Calculated properties

Calculations on the H–O complex (H(i)–O(i)) in C-type Y2O3 (charge +1, C1 symmetry, local vibrational mode: the 3rd highest of 4, mainly a stretch of O-O) with r²SCAN (remark: the structure may be metastable in r2SCAN) yield a mode kinetic energy fraction on O at 1.48 Å from the defect's O of 0.56, a mode kinetic energy fraction on the defect O of 0.42 and an angular deviation from ⟨110⟩ of the motion of the oxygen atom in the defect of 7 °.
With LC-ωPBE-D3(BJ)/SMD//B3LYP-D4, we obtain for the wet-etch step in which HF in water breaks the Si-Ge bond of the SiGe cluster model Si(GeH3)(OH)F-GeH3 (3 additional explicit water molecules, 1 M etchant, associative mechanism) (remark: this method missed its lab check; the change with temperature is unreliable; ωB97M-V's barriers for Ge and SiGe are far above those from measured etch rates) a log10 of the Eyring rate constant per bond (s⁻¹) at 80 °C and 1 M etchant of -0.3.
With HSE06 ΔSCF on r²SCAN+rVV10 geometries, we obtain for a C atom (in C2H3O2; bonded to 3 H and C) of reacted acetic acid (split into C2H3O2 (on C) and H (on C)) on clean, symmetrically dimerized (2×1) diamond(100) surface (surface concentration Γ = 0.99 nm⁻²) (remark: other products may be lower) a C 1s BE (vs. E_vac of the adsorbate-free surface, one-point calibration to experiment) of 290.35 eV and a C 1s CLS relative to the substrate component of -0.65 eV.
With binary-encounter-Bethe (BEB) theory on G0W0 levels//ωB97X-D3(BJ), we obtain for gaseous Si(OH)3(OEt) (name: ethoxytrihydroxysilane) (remark: not checked against measurements) a total electron ionization cross section at 12 eV of 0.0960 Å², a total electron ionization cross section at 15 eV of 1.20 Å², a total electron ionization cross section at 20 eV of 4.31 Å², a total electron ionization cross section at 30 eV of 9.40 Å², a total electron ionization cross section at 50 eV of 14.2 Å² and a total electron ionization cross section at 70 eV of 15.6 Å².
Calculations on the N–Y complex (N(O)–Y(Zr)) in baddeleyite (ZrO2) (charge +1, spin 1/2, on the O site with 3 Zr at a mean 2.09 Å, about C1 symmetry, nucleus: Zr with 7 O at 2.07 to 2.32 Å, 3.19 Å from the atom with the most spin) with r²SCAN on HSE06 geometries (remark: the isotropic part is numerically unsure by about 3 MHz; the isotropic part lacks core polarization; in a test radical the isotropic part was over 25% off the all-electron value) yield an isotropic hyperfine parameter a for zirconium-91 of -12.7 MHz.
Calculations on As-site-doped GaAs (F-43m) with 6.9×10²⁰ Sn atoms per cm³ (3.12% of that sublattice) (neutral dopants on a regular lattice, r2SCAN cell of the dopant-free crystal, SOC off) with r²SCAN (remark: not checked against measurements) yield an rms hole–defect scattering matrix element of the dopant multiplied by supercell volume Ω, for q = 0.55 Å⁻¹ at 0.27 eV from the valence band maximum of 150 eV Å³.
Calculations on an In atom (bonded to 6 O; 3.92 Å from the defect) at an O vacancy holding two H (charge 0; as two H on metals; the missing O was bonded to 2 Ga; nearest metals Ga at 1.7 Å, Ga at 1.9 Å, Ga at 2.6 Å, In at 3.4 Å and In at 3.5 Å) in non-crystalline In-Ga oxide of metal composition In:Ga = 1:2 with r²SCAN (remark: such values missed their lab check, which had only other elements; a learned potential made the glass; includes a lasting rearrangement of the glass) yield a ¹¹⁵In C_Q of -270 MHz and an EFG tensor asymmetry of 0.64.
Calculations on a surface Al atom (bonded to 3 Al, and to 2 Cl and W of the adsorbate; 1.4 Å above the adsorbate-free surface's top heavy atom; one of 2 alike) beside the adsorbed product of the step WCl4* → WCl3* + Cl* (earlier: WCl5 dissociates at its bond to Cl) on bare Al(111) (coverage 0.91 per nm²) with PBEsol ΔSCF on r²SCAN+rVV10 geometries (remark: its lab check passed, but had no case like this; the product may have lower forms) yield an Al 2p3/2 binding energy (referenced to the Fermi level, calibrated to one measured line) of 73.30 eV and an Al 2p3/2 CLS relative to the substrate component of 0.66 eV.
With r²SCAN+rVV10, we obtain for a free-standing (110) film of 10 cation layers cut from zinc blende (F-43m) GaN (indexed on a 4.5 × 4.5 × 4.5 Å cell, 2×2 cell, with 3 HF taken up on each face per 57 Å² cell) (remark: not checked against measurements; sensitive to the arrangement of H; the k-mesh can miss a band edge) an E_vac − E_VBM averaged over both surfaces of 7.11 eV, a depth of the conduction band minimum below the vacuum level, averaged over both faces of 5.14 eV and a computed bandgap energy (counting any surface states) of 1.96 eV.
Calculations on Al(N(CH3)2)3 adsorbed on Al-terminated θ-CuAl2(001) precovered with 3.3 (Cp) per nm² (1.83 nm² cell) with optB88-vdW//rev-vdW-DF2 (remark: the same calculation in rev-vdW-DF2 missed its lab check on clean surfaces; it binds differently on the clean surface) yield a change in adsorption energy relative to the clean surface (positive = weaker binding) of 1.62 eV.
Calculations on substitutional Ir on the Zn site (Ir(Zn)) in ordered Mg0.25Zn0.75Se (space group P-43m) (ordered alloy, elemental reference states for all atomic chemical potentials) with HSE06 (remark: a hybrid suits this metal reservoir poorly; not checked against measurements) yield a ΔH_f (E_F = E_VBM + E_g/2) of 3.38 eV, a defect charge state q (E_F at midgap) of 0.00 e, an E_f(q = +2, E_F = E_VBM) of 2.29 eV, an E_f(q = +1, E_F = E_VBM) of 2.55 eV, an E_f(q = 0, E_F = E_VBM) of 3.38 eV and an E_f(q = -1, E_F = E_VBM) of 5.71 eV.
Calculations on the Ca–Si complex (Ca(Ga)–Si(Ga)) in beta-Ga2O3 (charge +1, spin 1/2, on the Ga site with 4 O at a mean 1.84 Å and the Ga site with 6 O at a mean 2.00 Å, about C1 symmetry, nucleus: Ga with 6 O at 1.93 to 2.06 Å, 2.06 Å from the atom with the most spin) with PBEsol on HSE06 geometries yield a ⁶⁹Ga nuclear quadrupole coupling eQV_zz/h of 10.5 MHz and a N↑ − N↓ in the atom's Voronoi cell of -0.004 electrons.
Calculations on an In atom (neighbours O at 2.07, 2.17, 2.40, 2.42 and 2.55 Å; H at 1.73 Å; nearest metal Zn at 3.21 Å; 1.73 Å from the defect) at an O vacancy holding two H (charge 0; as two H on metals; the missing O was bonded to 2 In and 2 Zn; nearest metals Zn at 1.8 Å, In at 2.2 Å, In at 2.4 Å, Zn at 2.6 Å and Ga at 3.3 Å) in amorphous multicomponent oxide with In, Ga and Zn cations in a mole ratio of 1:1:2 with r²SCAN ΔSCF (remark: not checked against measurements; a learned potential made the glass) yield an indium 3d core-level binding energy minus its mean value in the film without defects of 0.12 eV.
Calculations on a perovskite (SrZrO3)_8 cell with 1 O missing and Sr occupying 1 of the Zr positions (lowest-energy config. found, stress = 0, SG P1, pseudocubic a ≤ b ≤ c, single domain, 0 K, const. strain) with PBEsol (remark: the same calculation in r2SCAN+rVV10 missed its lab check; the cell is polar, so this may be a frozen ferroelectric's response) yield a lowest principal static k-value of 31.7, an intermediate principal component of the diagonalized static dielectric tensor of 32.7 and a static dielectric constant ε_s (largest principal component) of 38.6.
Calculations on S_Au at the (111) intrinsic stacking fault in Au (space group Fm-3m) with RPBE on rescaled r²SCAN geometries (VASP) (remark: not checked against measurements; a lower structure may be missing) yield a segregation energy at the site closest to the fault plane (negative = bound) of -0.112 eV.
Calculations on an F atom (in BF2; bonded to B, and to Hf of the surface) of reacted BF3 (split into BF2 (on Hf and O) and F (on Hf)) on bare monoclinic HfO2(001) (coverage 0.95 per nm²) with PBEsol ΔSCF on r²SCAN+rVV10 geometries (remark: its lab check passed, but had no case like this; the surface is metastable, as it has a lower form; other products may be lower) yield a F 1s BE (vs. E_vac of the adsorbate-free surface, one-point calibration to experiment) of 692.00 eV.